Computed values

* single Sb-for-Si substitution 3.1 Å beneath the terminating Ni layer of δ-Ni2Si(100), crystal axes b, a, c in order of increasing length: rev-vdW-DF2 height of Sb above the clean surface's top atoms -3.02 Å, displacement of Sb from the lattice site 0.07 Å, distance from Sb to the nearest Ni 2.44 Å, Bader charge of Sb 0.40 e, largest displacement of a host atom 0.24 Å
* Sb in place of one Mo atom 5.0 Å below the Si-terminated tetragonal MoSi2(112) surface: rev-vdW-DF2 height of Sb above the clean surface's top atoms -4.78 Å, displacement of Sb from the lattice site 0.27 Å, distance from Sb to the nearest Si 2.71 Å, distance from Sb to the nearest Mo 3.02 Å, Bader charge of Sb 0.07 e, largest displacement of a host atom 0.46 Å
* Sb in place of one Al atom 1.1 Å below the Al-terminated Al3Ta(110) surface, Sb relaxes off the site: rev-vdW-DF2 height of Sb above the clean surface's top atoms 0.80 Å, displacement of Sb from the lattice site 1.85 Å, distance from Sb to the nearest Al 2.76 Å, distance from Sb to the nearest Ta 3.31 Å, Bader charge of Sb -1.13 e, largest displacement of a host atom 0.11 Å
* one Sb atom replacing one Si atom 0.5 Å under the Si-terminated (112) face of WSi2 in its tetragonal form: rev-vdW-DF2 height of Sb above the clean surface's top atoms -0.01 Å, displacement of Sb from the lattice site 0.51 Å, distance from Sb to the nearest Si 2.81 Å, distance from Sb to the nearest W 2.85 Å, Bader charge of Sb -0.06 e, largest displacement of a host atom 0.37 Å